DFT results

When Zr at the Σ9 (111)/(-1-15)[1-10] asymmetric tilt grain boundary in fcc Cu (one solute atom per 1.00 nm²) is calculated with r²SCAN (remark: only its sign was checked against measurements), the solute-induced change in the work of separation per solute atom in the Rice-Wang model, solute staying where cleavage leaves it (negative = embrittling) is 0.48 eV and the change in work of separation per unit area (solute left in its as-cleaved position) is 0.08 J/m^2.